Simulation summary

ZrHf7O16 (space group P-42m, tetragonal), (101) surface plane | r²SCAN | surface energy: 1.42 J/m2
6H SiC(0001)B on R-3 ScCl3(0001) | r2SCAN+rVV10 | work of separation: 0.285 J/m² | shortest distance across: 2.56 Å | interface dipole: 0.432 eV
Ni2Ta4O (space group Fd-3m, cubic) | r²SCAN | magnetic moment: 0.00 μB/atom
W9Nb (space group R-3m, rhombohedral), (11-20) surface plane | r²SCAN | surface energy: 3.45 J/m2